crystal, symmetry, system, theory, remark, defect formation enthalpy ΔHf [eV]
CaInGe, P63/mmc, "neutral Ca-on-In antisite, 36-atom cell, from the pure elements", DFT (PBEsol), -, 0.3
VRuCoGa, P4mm, "neutral Ru vacancy, 32-atom cell, from the pure elements", SOGGA11, doubtful: it includes the strain energy of another functional's geometry, 0.7
cubic HfZrRuRh, F-43m, "neutral vacancy on the hafnium sublattice, 32-site supercell, all Δμ = 0 relative to the elemental phases", r²SCAN+SOC, doubtful: it includes the strain energy of another functional's geometry, 2.2
tetragonal HgFeC4N4S4, I-4, "neutral carbon-on-nitrogen antisite, 28-site supercell, all Δμ = 0 relative to the elemental phases", DFT (r2SCAN), doubtful: it includes the strain energy of another functional's geometry, 2.5